Calculated properties

FeAgTlBr4 [I-4, tetragonal]
functional: r2SCAN+U+rVV10
absolute value of the spin moment μS at the Fe site (SOC included): 3.59 μ_B
total ms (with SOC): 4.00 μB per formula unit

Pt3Pd2Co2 [C2/m, monoclinic]
functional: r2SCAN meta-GGA
absolute value of the spin moment μS at the Co site (SOC included): 2.26 μ_B
absolute value of the spin moment μS at the Pd site (SOC included): 0.21 μ_B
absolute value of the spin moment μS at the Pt site (SOC included): 0.33 μ_B
total ms (with SOC): 5.65 μB per formula unit